Simulation summary

Compound & Space group & System & Method & Remark & Result \\
\hline
4H-SiC & P6$_{3}$mc, #186 & H$_\text{i}$–P$_\text{C}$, C(h) site, total magnetization 0 μ_B (q = +2) and 1 μ_B (q = +1), metastable structure at q = +2 & r2SCAN meta-GGA & one charge is never the lowest (negative U); the pair isn't bound at some charges; this method missed its lab check & (2+/1+) charge transition level above the VBM 1.16 eV; (2+/1+) charge transition level below the CBM 1.45 eV \\
zircon (ZrSiO$_{4}$) & - & point defect Ru$_\text{Si}$ & r2SCAN with HSE06 band edges & less sure for a partly filled d or f shell; the carriers may be the host's own; a charge may not be stable; the host's gap may be too narrow & (3+/2+) charge transition level above the VBM 0.30 eV; (3+/2+) charge transition level below the CBM 6.14 eV \\
HfZrO$_{4}$ & Cmmm, #65 & point defect Pd$_\text{Zr}$ & DD-RSH-CAM & less sure for a partly filled d or f shell & (2−/3−) charge transition level above the VBM 4.96 eV; (2−/3−) charge transition level below the CBM 1.56 eV; (3−/4−) charge transition level above the VBM 5.86 eV; (3−/4−) charge transition level below the CBM 0.66 eV \\
P_S in freestanding 1L MoS$_{2}$ (2H phase, biaxial strain ε = +4%) & - & - & r2SCAN+rVV10+SOC & such values missed their lab check & (1+/0) charge transition level above the VBM -0.73 eV; (1+/0) charge transition level below the CBM 1.60 eV; (+1/0) charge transition level relative to the vacuum level -6.63 eV; (0/1−) charge transition level above the VBM 0.46 eV; (0/1−) charge transition level below the CBM 0.42 eV; (0/-1) charge transition level relative to the vacuum level -5.44 eV \\
O on Se's site beside O on Se's site across the layer in free-standing monolayer 2H-MoSe2 & - & - & HSE06 hybrid DFT & the defect holds the carrier little better than the perfect sheet does; such values missed their lab check & (0/1−) charge transition level above the VBM 2.10 eV; (0/1−) charge transition level below the CBM -0.12 eV; (0/-1) charge transition level relative to the vacuum level -3.62 eV \\
2H-MoTe2 & P63/mmc & Li on Mo's site & HSE06 hybrid DFT & - & (0/1−) charge transition level above the VBM 0.32 eV; (0/1−) charge transition level below the CBM 0.89 eV \\
diamond cubic Si & Fd$\bar{3}$m, #227 & C$_\text{Si}$–Bi$_\text{Si}$, lowest formation energy configuration for each q & HSE06 hybrid DFT & - & (0/1−) charge transition level above the VBM 1.00 eV; ∂(ε(0/-1) − E$_{VBM}$)/∂P -1 meV/GPa; ∂(E$_{CBM}$ − ε(0/-1))/∂P -16 meV/GPa \\
MgZnSe2 & P-4m2 & interstitial Au, an ordered alloy & G0W0@r2SCAN + r2SCAN+rVV10 relaxation energies & a lower state may be missing; spin-orbit coupling matters here, and is left out; less sure for a partly filled d or f shell; the host's gap may be too narrow; not converged with the cell's size; not checked against measurements & (1+/1−) charge transition level above the VBM 2.75 eV \\
rhombohedral Bi$_{2}$Te$_{3}$ & - & point defect Nb$_\text{Bi}$ & G0W0@r2SCAN + r2SCAN+rVV10 relaxation energies & spin-orbit coupling matters here, and is left out; less sure for a partly filled d or f shell; a charge may not be stable; not converged with the cell's size; not checked against measurements & (2+/1+) charge transition level above the VBM 0.49 eV \\
cubic Sc2O3 & Ia-3 & Ta on Sc's site, on the 24d site with 6 O neighbours at a mean 2.12 Å & HSE06 hybrid DFT & spin-orbit coupling matters here, and is left out; less sure for a partly filled d or f shell; the host's gap may be too narrow & (0/1−) charge transition level above the VBM 5.10 eV; (0/1−) charge transition level below the CBM 0.61 eV \\
β-Si3N4 & P63/m & P on Si's site next to a vacancy of N, on the N site with 3 Si neighbours at a mean 1.74 Å, net spin 0 μB at charge -2 and 1 μB at charge -3 & r2SCAN meta-GGA & it has rearranged away from the named sites; this method missed its lab check & (2−/3−) charge transition level above the VBM 3.31 eV; (2−/3−) charge transition level below the CBM 1.68 eV \\
monoclinic HfO$_{2}$ & P2$_{1}$/c, #14 & Y$_\text{Hf}$–Ta$_\text{Hf}$, lowest formation energy configuration for each q & DD-r2SCAN & not checked against measurements & (1+/0) charge transition level above the VBM 0.78 eV; ∂(ε(+1/0) − E$_{VBM}$)/∂P 2 meV/GPa; ∂(E$_{CBM}$ − ε(+1/0))/∂P 6 meV/GPa \\